Computed values

bare RuAl(110), surface Ru atom (bonded to 6 Al and 4 Ru, and to 2 C of the adsorbate; 0.1 Å above the adsorbate-free surface's top heavy atom; one of 2 alike) beside intact adsorbed benzotriazole, coverage 1.00 per nm²; PBEsol ΔSCF on r2SCAN+rVV10 geometries (remark: its lab check passed, but had no case like this); Ru 3d5/2 core-level shift with respect to the substrate line 0.26 eV